Computed values

[rev-vdW-DF2//r²SCAN+rVV10] Mo(110) + 1.2 Br/nm² (adsorbed on the bare surface), in-plane supercell area: 0.84 nm2 (remark: r2SCAN+rVV10 missed its lab check on level shifts): vacuum level relative to the Fermi level = 4.65 eV, ΔΦ relative to the unmodified surface = -0.13 eV
[rev-vdW-DF2//r²SCAN+rVV10] Ru(10-10) + 8.7 O/nm² (adsorbed on the bare surface), in-plane supercell area: 0.92 nm2 (remark: r2SCAN+rVV10 missed its lab check on level shifts; r2SCAN+rVV10's magnetism here may be an artefact): vacuum level relative to the Fermi level = 6.25 eV, ΔΦ relative to the unmodified surface = 1.23 eV